compound; symmetry; case; theory; remark; ²⁹Si HFC Axx (principal value of smallest magnitude) [MHz]; middle principal silicon-29 HFC value by magnitude [MHz]; largest-magnitude principal value of the ²⁹Si hyperfine tensor [MHz]
diamond cubic elemental silicon; Fd-3m; complex of a substitutional In atom and a substitutional S atom, charge 0, spin 1/2, about C3v symmetry, nucleus: Si with 4 Si at 2.36 Å, 4.49 Å from the atom with the most spin, mean of 3 alike; HSE06 hybrid DFT; "probably depends on the cell's size; the isotropic part lacks core polarization"; -7.62; -7.73; -7.79
4H-carborundum; -; complex of substitutional F on the C site and substitutional P on the C site, 4H polytype, charge +1, spin 1/2, on the quasi-cubic site of C and the quasi-cubic site of C, about C1 symmetry, nucleus: Si with 2 C at 1.86 to 1.89 Å, 1 P at 2.24 Å and 1 Si at 2.48 Å, 3.19 Å from the atom with the most spin; HSE06 hybrid DFT; "rough, as it's sensitive to the k-mesh; the isotropic part lacks core polarization"; 0.81; 5.77; -16.0
β-Si3N4; P63/m; Re on Si's site, charge 0, spin 1/2, about Cs symmetry, nucleus: Si with 4 N at 1.72 to 1.73 Å, 5.28 Å from the atom with the most spin, mean of 2 alike; HSE06 hybrid DFT; the isotropic part lacks core polarization; -2.20; -2.24; -3.09